Computed values

r²SCAN+rVV10 predicts that a top Sn atom (originally bonded to 6 F) carrying 2 CH3CN on SnF4(001) (1.65 nm² cell) (remark: a state may be metastable) has a Bader charge of the Sn atom of 2.85 e, a total Bader charge of the ligands of 0.30 e, an outward displacement of the Sn atom of 0.25 Å, a length of the Sn atom's shortest bond to the surface of 2.01 Å and a number of the Sn atom's remaining bonds to the surface of 4.

r²SCAN+rVV10 gives Sn on S's site in galena (PbS) (Fm-3m) (remark: this charge state isn't settled) a Bader charge of the Sn atom (defect charge 0) of -0.30 e.

DFT-r2SCAN gives tin replacing indium (Sn(In)) in InAl₃P₄ (P4̄3m) (an ordered alloy) a Bader charge of the Sn atom (defect charge +1) of 1.07 e.